HSE06 gives BaCu2Sn [R-3m] a volume of 25.3 Å³/atom.

PBEsol predicts that Na3AgCl3Br [Pm-3m] has a volume of 22.2 Å³/atom.

r2SCAN predicts that Ga5AlAs4N2 [P3m1] has a volume of 18.7 Å³/atom.

PBEsol gives AgInBr4 [I-4] (at 3 GPa) a volume of 27.6 Å³/atom.